At the a switching path (energies and Berry phases in r2SCAN+rVV10) level, Nb$_{10}$O$_{23}$I$_{4}$ [Cmm2, #35] shows an intrinsic coercive field of 22.1 MV/cm.
At the DFT (r2SCAN) level, RbNbIF$_{5}$ [P1, #1] shows a magnetization M of 0.00 Bohr magnetons per atom.